coloradoite (HgTe), +1.6% strain applied along the [110] axis | Stillinger-Weber (force field) | minimum optical phonon frequency ω_min at the Γ point (imaginary modes negative): 169.1 cm⁻¹
HfTi2NiSi4 in #6, -0.5% strain applied along the [001] axis | PBEsol | lattice parameter a: 4.963 Å | lattice constant b: 3.828 Å | lattice parameter c: 6.187 Å | crystallographic density D_x: 6.416 g/cc | mean nearest-neighbor separation: 2.453 Å | minimum distance from Si to its nearest neighbors: 2.273 Å